First-principles data

CH₃–Si₁Ge₁–H under 2% compression with an n-type carrier density of 9×10¹² cm⁻² by LDA (rigid bands) -> bandgap Stark shift -57 meV, t_CET 1.66 nm